Simulation summary

With HSE06 ΔSCF on r2SCAN geometries, we obtain for an O atom (neighbours Ga at 1.84 Å (which has 4 O), Zn at 1.88 Å (4 O), Ga at 1.93 Å (5 O)) in amorphous In-Ga-Zn-O (In:Ga:Zn = 1:4:1) (defect-free, melt-quenched sample 4) (remark: not checked against measurements; a learned potential made the glass) a core-level O 1s binding-energy shift (relative to its element's mean in the defect-free film) of -0.16 eV.
Calculations on Cl on the O site adjacent to Zn on the Ga site in monoclinic gallium sesquioxide (charge 0, on the O site with 3 Ga at 1.84 to 1.94 Å and the Ga site with 4 O at 1.84 to 1.87 Å, atom: O with 2 Ga at 1.81 to 1.87 Å and 1 Zn at 1.86 Å, 1.9 Å from the defect) with r2SCAN ΔSCF (remark: such values missed their lab check) yield a core-level O 1s binding-energy shift (relative to the same site in the perfect crystal) of -0.55 eV, a core-level O 1s binding-energy shift (relative to the mean over O's sites in the perfect crystal) of -0.43 eV, an initial-state part of the O 1s shift (relative to the same site in the perfect crystal) of -0.55 eV and a final-state (screening) part of the O 1s shift (relative to the same site in the perfect crystal) of 0.00 eV.
With HSE06 ΔSCF, we obtain for an O atom (bonded to 1 Ga at 1.84 Å and 2 In at 2.15 to 2.18 Å; 5.1 Å from the defect's centre; 1.3 Å into the amorphous In3GaZn2O8 from the interface) at an O vacancy (charge 0; 1.1 Å into the amorphous In3GaZn2O8 from the interface) in a stack of amorphous Al2O3 on amorphous In3GaZn2O8 (remark: atoms' shifts narrowly missed their lab check; one small model of the interface; includes a wider rearrangement of the stack; atoms move off their sites) a core-level O 1s binding-energy shift (relative to the mean line inside the amorphous In3GaZn2O8 without the defect) of -0.32 eV.
With HSE06 ΔSCF on r2SCAN geometries, we obtain for an O atom (neighbours Ga at 1.89 Å (which has 4 O), Ga at 1.93 Å (3 O), Zn at 2.02 Å (5 O), In at 2.35 Å (5 O); 2.51 Å from the defect) at an O vacancy holding one H (charge +1; as H on metal; the missing O was bonded to 2 In, 1 Ga and 1 Zn; nearest metals Ga at 1.9 Å, Zn at 2.1 Å, In at 2.3 Å, In at 2.7 Å and In at 3.2 Å) in amorphous In-Ga-Zn oxide (In:Ga:Zn = 3:2:1) (remark: not checked against measurements; a learned potential made the glass; without the cell's charged background, about 0.2 eV higher per unit of positive charge) a core-level O 1s binding-energy shift (relative to its element's mean in the defect-free film) of 0.45 eV.